First-principles data

precursor complex in the gas-phase ligand metathesis of ScBr3 with SiH3N(CH3)2 yielding Sc(N(CH3)2)Br2 and SiH3Br, singlet
functional: ωB97X-D3(BJ)
Sc-Br distance (bond that the reaction breaks): 2.45 Å
Sc-Br Mayer bond order (bond that the reaction breaks): 1.01
Si-N distance (bond that the reaction breaks): 1.80 Å
Si-N Mayer bond order (bond that the reaction breaks): 0.83
Sc-N distance (bond that the reaction forms): 2.21 Å
Sc-N Mayer bond order (bond that the reaction forms): 0.45